Lu5Ca2As5 (I4/mmm); r²SCAN; atomic volume 26.5 Å³ per atom
Cu6NiH2 (R-3m); r²SCAN; net magnetic moment μ 0.00 μB per atom
PdAgCs2Cl5 (P4/mmm); r²SCAN; electron effective mass 0.53 mₑ
Bi2TlRbS4 (C2); r²SCAN; hole effective mass in the heaviest direction 1.03 mₑ; splitting between the top two valence bands at the VBM 0.82 eV; minimum CB to CB+1 separation ΔE_min around the CBM 0.24 eV; minimum VB1–VB2 splitting over states near the VBM 0.60 eV; energy of the lowest opposite-spin conduction state above the conduction band minimum 0.00 eV; abs(E_v↑ − E_v↓) 0.00 eV